DFT results

With r2SCAN+SOC, we obtain for a neutral Ga-on-In antisite in InGa3P2As2 (space group P-4m2) (32-atom cell) a calculated largest gap near EF of 1.033 eV and a calculated E_LUMO − E_HOMO of 1.033 eV.
Calculations on Nb3Fe3SO11 (space group P1, no. 1) (middle pair) with HSE06 hybrid DFT (remark: not the ground state) yield a calculated largest gap near EF of 1.402 eV, a calculated E_LUMO − E_HOMO of 1.402 eV and a largest atomic spin magnetic moment of 4.147 μB.